First-principles data

amorphous InGaZnO4 generated with a cooling rate of 270 K/ps, O atom (bonded to 2 Ga and 1 Zn; 2.95 Å from the defect) at an O vacancy holding one H (charge +1; as H on metal; the missing O was bonded to 2 In, 1 Ga and 1 Zn; nearest metals In at 2.0 Å, Zn at 2.2 Å, In at 2.8 Å, Ga at 3.3 Å and Ga at 3.5 Å) by r²SCAN (remark: not checked against measurements; a learned potential made the glass; includes a lasting rearrangement of the glass; without the cell's charged background, about 0.2 eV higher per unit of positive charge; with the core hole its sign may differ) => initial-state O 1s core-level shift (CLS) from the mean O binding energy in the defect-free film -0.02 eV, O 1s binding energy shift in the initial-state approximation, relative to the same atom without the defect -0.28 eV